Simulation summary

According to PBE+D3, α-MgH2(001) (12.0 Å slab) has an ionization energy of 5.24 eV.
At the HSEsol level, trigonal Ga2AlAsSb2(11-20) (P3m1) (4.3 Å slab) shows an ionization energy of 5.57 eV.
According to HSE06 hybrid DFT, the (11-20) surface of B2NP (R3m) (8.7 Å film) has an ionization energy of 5.33 eV.
At the DFT (PBE) level, orthorhombic Ta2O5(110) (Cmmm) (11.1 Å slab) shows an ionization energy of 6.50 eV.
According to DFT-LDA, a 2D sheet of monoclinic MoSTe (Cm) (1L nanosheet) (remark: doubtful) has an ionization energy of 5.18 eV.
According to PBE0@PBE, trigonal ordered CdSe0.5Te0.5(11-20) (P3m1) (6.7 Å slab) has an ionization energy of 6.47 eV.
According to PBE0@PBE, the (11-20) surface of AlGaN2 (P3m1) (7.9 Å film) has an ionization energy of 6.99 eV.
According to r2SCAN meta-GGA, the (11-20) surface of Al5PAs3Sb (R3m) (6.1 Å film) has an ionization energy of 5.36 eV.
According to DFT (PBEsol), trigonal MgZn3S2Se2(11-20) (P3m1) (3.9 Å slab) has an ionization energy of 6.27 eV.
According to DFT (PBEsol), the (010) surface of Cd3ZnSe4 (Cm) (4.2 Å film) has an ionization energy of 5.92 eV.
According to DFT (PBEsol), a (010)-oriented surface of lautite (CuAsS) (Pnma) (3.8 Å slab) has an ionization energy of 5.04 eV.
According to DFT (PBE), orthorhombic AlNbO4(010) (Pnc2) (11.5 Å slab) has an ionization energy of 7.23 eV.